With ωB97M-V//ωB97X-D3(BJ), we obtain for the gas-phase dissociation AlMe2(iPr-amd) → AlMe(iPr-amd) + CH3 (iPr-amd: N,N'-diisopropylacetamidinato) (remark: not checked against measurements) a bond dissociation energy D_0 of 3.82 eV.
With harmonic transition-state theory on r2SCAN+rVV10//rev-vdW-DF2, we obtain for the reaction SiClF3* → SiClF2* + F* on Si-terminated Mo5Si3(110) (remark: the same calculation in rev-vdW-DF2 missed its lab check on barriers; DFT didn't follow the whole path) a log10 of the forward rate constant in s⁻¹ at 200 °C of 3.1, a log10 of the forward rate constant in s⁻¹ at 300 °C of 4.6, a log10 of the forward rate constant in s⁻¹ at 400 °C of 5.7, a lg(k_rev/s⁻¹) at 300 °C, site-normalised, unit coverages of 1.0 and a log10 of the fraction of gas-phase collisions with the surface that lead to reaction at 300 °C of -8.7.
With harmonic transition-state theory on optB88-vdW//rev-vdW-DF2, we obtain for the reaction Rh(CH2CHCH2)(CO)2* → Rh(CH2CHCH)(CO)2* + H* on Rh(111) precovered with 7.9 CO per nm² (1.01 nm² cell) (remark: the same calculation in rev-vdW-DF2 missed its lab check on clean surfaces' barriers; the barrier may be too high, as the path starts above the reactants' lowest state; the layer rearranges into a higher form than its reference, and a lower one may exist; may be too fast, as any rise to the separated fragments isn't counted) a log10 of the forward rate constant in s⁻¹ at 200 °C of 2.5, a log10 of the forward rate constant in s⁻¹ at 300 °C of 4.4, a log10 of the forward rate constant in s⁻¹ at 400 °C of 5.8 and a log10(sr) at 300 °C, with sr the reactive sticking coefficient without blocking by the layer of 0.0.
Calculations on the dissociation of adsorbed HCOOH into adsorbed CHOH and O on Ru(101̄5) at an EtCp precoverage of 1.8 nm⁻² (surface cell area 1.69 nm²) with optB88-vdW//rev-vdW-DF2 (remark: not checked against measurements; an adsorbed state may be short-lived) yield a reaction energy relative to isolated adsorbed species, without coadsorbate interactions of -0.81 eV.
Calculations on Si₃Ge (P-4m2) with a substitutional Ga concentration of 2.5×10²⁰/cm³ (0.694% of Si lattice sites) (ordered alloy, neutral dopants (periodic supercell), site neighbored by 2 Si and 2 Ge, pristine r2SCAN lattice, site symmetry mm2, spin-orbit coupling excluded) with TASK on r2SCAN geometries (remark: not checked against measurements; another form is close in energy, and other methods may prefer it) yield a depth of the Fermi level below the VBM of 0.171 eV and a depth of the Fermi level below the CBM of 0.884 eV.
Calculations on the reaction Si3H8* → SiH3SiH2SiH2* + H* on Si-terminated CoSi2(111) precovered with 6.3 CH2CHCH2 per nm² (1.12 nm² cell) with RPBE//rev-vdW-DF2 (remark: the barrier may be too high, as the path starts above the reactants' lowest state; the surface itself rearranges; the layer rearranges into a higher form than its reference, and a lower one may exist; the search may have missed a lower arrangement of the layer; a lower path may have been missed; only an estimate, as no saddle converged; the top lies below the separated reactants or products) yield an apparent activation energy relative to the gas-phase reactant of 2.06 eV.
Calculations on the Ga_Si–S_C pair in 4H-SiC (global-minimum configuration found for each charge state) with HSE06 (remark: not checked against measurements) yield a lowest eigenvalue of the elastic dipole tensor in charge state 0 (positive for lattice expansion) of 17.2 eV, an intermediate eigenvalue of the elastic dipole tensor in charge state 0 (positive for lattice expansion) of 21.0 eV and a largest principal value of the elastic dipole tensor in charge state 0 (positive for lattice expansion) of 22.8 eV.
With r2SCAN-D4/SMD//B3LYP-D4, we obtain for the oxidative attack of Br₂ on the Si–Ge bond of the SiH₂(GeH₃)–GeH₃ cluster model of SiGe in water (oxidation by a one-step mechanism, 1 mol dm⁻³ etchant, 3 explicit water molecules added) (remark: this method missed its lab check) a G_rel of the reactant complex (RC) at 25 °C, with the infinitely separated reactants set to zero of 28.0 kJ/mol, a Gibbs energy of the transition state relative to the separated reactants (Si-O forms, Ge-Br forms, Si-Ge breaks, Br-Br breaks and H transfer, 25 °C) of 65.2 kJ/mol and a ΔG(separated reactants → product complex) at 25 °C of -235.8 kJ/mol.
With TASK on r2SCAN geometries, we obtain for the P63mc phase of GaN incorporating 1.2×10²¹ Ti atoms per cm³ in place of 2.78% of its Ga atoms (periodic array of neutral dopants, undoped r2SCAN lattice, site symmetry m, no SOC) (remark: not checked against measurements; another form is close in energy, and other methods may prefer it; dopant states pin the Fermi level, so the carrier count is an estimate) a host-core-aligned shift of the valence band maximum (VBM) with doping of -0.063 eV, a fraction of spectral weight preserved at the valence band edge of 94 %, a Ti-projected weight of the valence-band edge of 0.6 %, a valence band edge spin splitting (minority minus majority) of 0.003 eV, a conduction-band shift ΔEc relative to the undoped crystal, aligned at the host cores of 0.051 eV and a Bloch character retained by the conduction band edge of 98 %.
With r2SCAN+rVV10, we obtain for (Ba,Nb)-codoped HfO₂ in the non-polar Pbcn phase, with Ba on 6.25% and Nb on 12.5% of cation sites (no applied stress, one SQS realization with cell contents Hf₂₆Nb₄Ba₂O₆₄) (remark: not checked against measurements) a relative energy with respect to the ferroelectric Pca2_1 phase of -6.8 meV per formula unit.
Calculations on an O atom (bonded to 4 Zn; 3.48 Å from the defect) at interstitial H (charge -1; as a hydroxyl; nearest metals Zn at 2.5 Å, Zn at 2.5 Å, Zn at 2.6 Å, Zn at 2.6 Å and Zn at 2.9 Å) in amorphous Ga-Zn oxide (Ga:Zn = 1:5) with r2SCAN (remark: not checked against measurements; a learned potential made the glass; it may ionize in a larger cell; metals trap two of the electrons, and in HSE06 such forms are almost never as stable as charge +1; includes a lasting rearrangement of the glass; without the cell's charged background, about 0.2 eV higher per unit of positive charge; with the core hole its sign may differ) yield an initial-state O 1s core-level binding energy shift relative to the O average in the defect-free film of 0.19 eV and an initial-state oxygen 1s core-electron binding energy minus that of the same atom without the defect of -0.38 eV.
Calculations on the reaction Mo((CH3)3CN)2(N(CH3)2)2* → Mo((CH3)3CN)2(CH3NCH2)(N(CH3)2)* + H* on Mo(321) precovered with 1.8 (CH3)3CN per nm² (1.67 nm² cell) with harmonic transition-state theory on RPBE//rev-vdW-DF2 (remark: may be too fast, as any rise to the separated fragments isn't counted) yield a log10(sr) at 300 °C, with sr the reactive sticking coefficient without blocking by the layer of -31.6.